Computed values

substitution step from [MoO2F3(H2O)]⁻ to [MoOF4(OH)]⁻ in water (HF consumed, H2O released) | PBE0-D3(BJ)/SMD//B3LYP-D4 with no outer waters (remark: not checked against measurements, and ωB97M-V/SMD's mean absolute error on binding constants is 8.1 log units) | log10 of the equilibrium constant at 25 °C: -3.6
hydroxylated (0001) surface of α-quartz SiO2 (geminal silanols, 9.7 OH/nm²), ordered monolayer of the aminosilane C15H35NSi (O-H* + R-SiMe2(NMe2) → O-SiMe2R* + HNMe2, R = undecyl), 3.25 molecules/nm², 2 per cell | BEEF-vdW on rev-vdW-DF2 geometries (remark: this kind of calculation missed its lab check; such changes were mostly too negative) | change in work function on coating (the step in the vacuum level, with no band bending): -1.32 eV
bare TiN(100) slab, reaction [CH3O]* + Ru(dmbd)(CO)3 → [CH3O]Ru(dmbd)(CO)2* + CO (Ru(dmbd)(CO)3 = tricarbonyl(2,3-dimethylbutadiene)ruthenium) at a full inhibitor layer of trimethoxy(propyl)silane (bound by Si(nPr)(OMe)3 → SiC5H13O2* + CH3O*; 1.7 per nm²), less one molecule per cell,, A = 1.78 nm² per cell | rev-vdW-DF2//r2SCAN+rVV10 (remark: not checked against measurements; from a constrained structure, not a true saddle; its electronic state is in doubt; the constraint may raise the top) | transition-state energy (relative to the separated reactants): 1.25 eV | activation barrier (from the adsorbed state): 2.42 eV
wurtzite GaN alloyed with Ca and Nb at 33.3% and 16.7% of the cation sites, respectively, 0 GPa, Ga24Ca16Nb8N48 quasirandom supercell, single configuration | DFT-PBEsol (remark: not checked against measurements) | static permittivity perpendicular to c (at fixed strain): 14.13 | static permittivity along c (at fixed strain): 16.30
dmap adsorbed on Al-terminated θ-CuAl2(001) precovered with 2.7 dmap per nm², 1.83 nm² cell, dmap: 1-dimethylamino-2-propoxide | r2SCAN+rVV10//rev-vdW-DF2 (remark: the same calculation in rev-vdW-DF2 missed its lab check on clean surfaces; the surface itself rearranges; the layer rearranges into a higher form than its reference, and a lower one may exist; the search may have missed a lower arrangement of the layer; the clean surface's cell may differ in width) | change in adsorption energy from the clean surface (positive if weaker): 2.17 eV
Si(111) terminated with 1 ML H (one per top Si atom) and loaded with 3.5 HCl/nm², surface area of 1.15 nm² per cell | r2SCAN+rVV10 (remark: a rebuilt layer, which a real surface needn't reach) | mean Bader charge (added H bonded to 1 Si): -0.67 e | mean H-Si bond length (added H bonded to 1 Si): 1.485 Å
InGaZnO4 with an amorphous structure, In atom (bonded to 6 O at 2.10 to 2.43 Å) (the lower in coupling of 2 such), pristine, quenched model 6 | LAK on r2SCAN geometries (remark: such values missed their lab check, which had only other elements; a learned potential made the glass) | quadrupole coupling C_Q of ¹¹⁵In: -166 MHz
bixbyite In2O3 (space group Ia-3), P_{O}, charge +1, atom: P with 1 O at 1.70 Å and 3 In at 2.34 to 2.53 Å, part of the defect | PBEsol ΔSCF on r2SCAN geometries (remark: such values missed their lab check, which had only other elements) | core-level P 2p binding-energy shift (relative to P on In's site at charge +2): -4.14 eV
SiH3OCH3(ads) → SiH2OCH3(ads) + H(ads) on Si-terminated TaSi2(10-12) | rev-vdW-DF2 (remark: not checked against measurements; the surface itself rearranges) | reaction energy (each species adsorbed separately): -0.53 eV
bare C54-TiSi2(001), MoO2Cl2 adsorbed on a full inhibitor layer of butanal (bound by butanal → C4H7O* + H*; 3.8 per nm²), 1.57 nm² cell | transition-state theory on optB88-vdW//r2SCAN+rVV10 (remark: not checked against measurements; other bonds change too; the reference layer relaxed to a lower form; the slab has a lower form; with estimated vibrations) | Arrhenius activation energy of molecular desorption (400 °C): 1.80 eV | log10 of the rate constant of molecular desorption in s⁻¹ (250 °C): 0.5 | log10 of the rate constant of molecular desorption in s⁻¹ (400 °C): 4.4 | log10 of the rate constant of molecular desorption in s⁻¹ (550 °C): 6.8
(0001) surface of β-Si3N4 bearing 6.0 NH2 and 6.0 NH per square nanometer, band of the symmetric C-H stretch of CH3 bonded to N (mixed with the C-H stretch of CH3 bonded to N; 2 modes per cell) at the reacting site after the step N-H* + HfCp(NMe2)3 → N-Hf(C5H5)(NMe2)2* + HNMe2, in-plane cell area of 1.5 nm² | r2SCAN+rVV10 (remark: such values missed their lab check in r2SCAN+rVV10; the product may have lower forms) | harmonic wavenumber of the band's lowest mode: 2914 cm-1 | harmonic wavenumber of the band's highest mode: 2925 cm-1 | harmonic wavenumber (as seen by a field normal to the surface): 2925 cm-1 | harmonic wavenumber (as seen by a field parallel to the surface): 2917 cm-1
free pair of neutral sodium and potassium atoms, state: lowest found, energy reference: free atoms | scalar-relativistic r2SCAN (remark: not checked against measurements) | interaction energy (1.5 Å apart): 10.13 eV | interaction energy (1.6 Å apart): 7.063 eV | interaction energy (1.8 Å apart): 3.567 eV | interaction energy (2 Å apart): 1.889 eV | interaction energy (2.2 Å apart): 0.997 eV | interaction energy (2.4 Å apart): 0.457 eV
stack of 5 WS2 monolayers arranged as AbA BcB AbA BaB AbA, atomic planes listed from the bottom, A/B/C for anions and a/b/c for cations | optB86b-vdW (remark: not checked against measurements) | lattice constant (fixed at the lone layer's): 3.168 Å | interlayer binding energy (per interface): 25.26 meV/Å² | electrostatic potential step (vacuum above minus below): 0.1 mV | out-of-plane 2D polarization (positive upward): 0.001 pC/m
a free-standing (011) film of 8 cation layers cut from polar orthorhombic (Pca21) ZrO2, polar axis c, with 3 H2O taken up on each face and 1 × (H⁺ taken off on the positive face and H⁺ added on the negative face) per 38 Å² cell | PBEsol on r2SCAN+rVV10 geometries (remark: not checked against measurements) | surface energy (mean of both faces, relative to the crystal and free H2O at 0 K): -0.23 J/m2 | energy relative to the bulk monoclinic (P21/c) phase and free H2O at 0 K: -16.6 meV per cation | energy of the crystal that it was cut from relative to the bulk monoclinic (P21/c) phase: 52.3 meV per cation
bare W(110) surface, reaction HfCp(NMe2)3 → C11H22HfN3* + H* (by C-H scission; HfCp(NMe2)3 = (cyclopentadienyl)tris(dimethylamido)hafnium) at a full inhibitor layer of butanal (bound by butanal → C4H7O* + ½ H2; 4.0 per nm²), 1.48 nm² supercell, gas pressure 10 Pa | transition-state theory on rev-vdW-DF2//r2SCAN+rVV10 (remark: not checked against measurements; with estimated vibrations) | Arrhenius activation energy of the reaction from the adsorbed state (250 °C): 1.90 eV | log10 of the rate constant of the reaction from the adsorbed state in s⁻¹ (250 °C): -10.1 | log10 of the reaction probability per collision (250 °C): -25.0
gas-phase reaction WF5(NHtBu) → WF5 + NHtBu | PBE0-D3(BJ) | W-N distance to the leaving ligand in the reactant: 1.923 Å | total Wiberg-Mayer bond order to the leaving ligand: 1.14 | relaxed force constant of the bond that breaks: 421 N/m | Bader charge on the leaving ligand in the reactant: -0.26 e | electronic dissociation energy to unrelaxed fragments: 432 kJ/mol
regular network Zn-O bond near the interface of a-InGaZn4O7 with an a-Al2O3 overlayer, 0.2 Å into the amorphous Al2O3 from interface 1, total charge 0, reaction: Zn-O + H2O → Zn-OH + H-O | r2SCAN+rVV10 + transition-state theory with a kT/h prefactor (remark: one path at one site in one model; not checked against measurements) | log10 of the zero-point-corrected forward rate per second (at 125 °C): -4.4 | log10 of the zero-point-corrected forward rate per second (at 400 °C): 2.9 | log10 of the zero-point-corrected reverse rate per second (at 125 °C): -2.9 | log10 of the zero-point-corrected reverse rate per second (at 400 °C): 3.8
ligand loss from Ru(acac)(CH3C(O)CHC(CH2)O)* to give Ru(acac)* and CH3C(O)CHC(CH2)O* on Ru(0001), acac: acetylacetonate | optB88-vdW//rev-vdW-DF2 (remark: this method puts whole depositions too far uphill) | reaction energy (each species adsorbed separately): 0.26 eV
pristine Pt(111), ordered monolayer of the thiol C18H38S (R-SH → RS* + ½ H2, R = octadecyl), 3.75 molecules/nm², 1 per cell | rev-vdW-DF2 (remark: not checked against measurements) | reaction energy per molecule (from the uncoated surface and the gas, negative if favourable): -3.10 eV | reaction energy per area (from the uncoated surface and the gas, negative if favourable): -11.6 eV/nm² | work function of the uncoated surface: 5.97 eV
monoclinic HfO2 (space group P21/c), P on O's site, on the O site with 3 Hf neighbours at a mean 2.08 Å, net spin 1 μB at charge 0 and 0 μB at charge -1 | DD-r2SCAN (remark: one charge is never the lowest (negative U); such barriers missed their lab check, and real ones can be far lower) | classical capture barrier from the configuration-coordinate curves (electron capture at charge 0): 0.86 eV | Marcus capture barrier (electron capture at charge 0): 0.88 eV
aqueous-phase Si-O bond scission by HF in the SiGe oxide model cluster SiF3-OGe(OH)3, 3 additional explicit water molecules, 1 M etchant, associative mechanism | ωB97M-V/SMD//B3LYP-D4 (remark: this method missed its lab check) | Gibbs energy of the reactant complex relative to the separated reactants (25 °C): 16.4 kJ/mol | Gibbs energy of the first transition state relative to the separated reactants (Si-F forms, 25 °C): 32.6 kJ/mol | Gibbs energy of the first intermediate relative to the separated reactants (adduct, 25 °C): -7.8 kJ/mol | Gibbs energy of the second transition state relative to the separated reactants (Si-O forms and H transfer, 25 °C): 12.9 kJ/mol | Gibbs energy of the second intermediate relative to the separated reactants (adduct, 25 °C): -2.9 kJ/mol | Gibbs energy of the third transition state relative to the separated reactants (H transfer, 25 °C): -2.0 kJ/mol
bare α-Al2O3 (0001) substrate, Cl atom (in CH3Cl2Si; bonded to Si, and to Al of the surface) of reacted SiMeCl3 (split into CH3Cl2Si (on Al and O) and Cl (on Al)), θ = 0.73 nm⁻² | PBEsol ΔSCF on r2SCAN+rVV10 geometries (remark: its lab check passed, but had no case like this; other products may be lower) | core-level Cl 2p3/2 binding energy (from the vacuum level of the adsorbate-free surface, calibrated to one measured line): 205.58 eV
the gas-phase dissociative ionization e⁻ + ZnMe(OSiMe3) → ZnMe + OSiMe3⁺ (rearranged) + 2 e⁻ | ωB97M-V//ωB97X-D3(BJ) (remark: not checked against measurements) | thermochemical threshold energy at 0 K: 10.55 eV
gaseous Mo(allyl)3⁺, singlet, cation of: tris(allyl)molybdenum | B2GP-PLYP-D3(BJ)//ωB97X-D3(BJ) (remark: a ground state's spin is unsure) | electronic energy of the triplet relative to the singlet: 0.30 eV